Task: estimate the DFT-PBEsol result for Ag$_2$InSeS$_2$ (Cc, No. 9).
Answer: ΔH$_f$ -0.24 eV per atom

Q: What does vdW-DF-cx give for In$_2$Fe$_2$STe$_3$ (P3m1, No. 156)?
A: The density of states within about 0.2 eV of the Fermi energy is 0.520 states/eV per atom, the spin polarization near E$_F$ is 6.54 % and the maximum local spin moment is 2.479 Bohr magnetons.

Task: estimate the PET-OMAD-S (machine-learned potential) result for MgCdZnSnS4 (I-4).
Answer: mean atomic volume 24.3 Å^3/atom

Q: What does DFT (LDA) give for dipotassium disulfide (P6$_3$/mmc, No. 194) (initialized in the NiAs-type phase) (remark: doubtful: it includes the strain energy of another functional's geometry)?
A: The energy relative to the P-62m phase is 579.5 meV per atom.

Task: estimate the PET-OMAD-S (machine-learned potential) result for Ti$_3$NiS$_6$ (R-3, No. 148) (-3% axial strain in the [1-100] direction).
Answer: E$_{strain}$ 5.923 meV per atom and stress along the uniaxial loading direction (positive for tension) -3.981 GPa

Q: What does DFT-HSE06 give for V$_6$AlSn (P3, No. 143) (remark: doubtful: it includes the strain energy of another functional's geometry)?
A: The relative energy E$_{rel}$ (reference: Pm-3 ordering) is -42.03 meV per atom.

Q: What does SevenNet-0 (machine-learned potential) give for Zr2Ag2Mg3Sn (Fmmm)?
A: The mean atomic volume is 20.7 Å^3/atom.

Q: What does DFT-HSE06 give for CuAl2PTe2 (I-4m2)?
A: The lattice parameter along the a axis is 4.097 Å, the lattice constant c is 17.84 Å, the density ρ is 4.476 g/cm3 and the nearest-neighbor distance averaged over all atoms is 2.494 Å.